According to r²SCAN on HSE06 geometries, the V(Ga)–V(P) center in zinc-blende gallium phosphide (F-43m) (charge -3, spin 1/2, about Cs symmetry, nucleus: P with 4 Ga at 2.35 to 2.41 Å, 2.41 Å from the atom with the most spin) (remark: the isotropic part lacks core polarization) has an isotropic ³¹P hyperfine coupling a of 154 MHz and an axial ³¹P hyperfine coupling b (A∥ = a + 2b) of 14.2 MHz.

According to r²SCAN on HSE06 geometries, the V(In)–V(P) center in zinc-blende indium phosphide (charge -1, spin 1/2, about C3v symmetry, nucleus: P with 4 In at 2.56 Å, 6.33 Å from the atom with the most spin, mean of 3 alike) (remark: this charge is never the stable one; the isotropic part lacks core polarization) has an isotropic ³¹P hyperfine coupling a of 18.1 MHz and an axial ³¹P hyperfine coupling b (A∥ = a + 2b) of 2.57 MHz.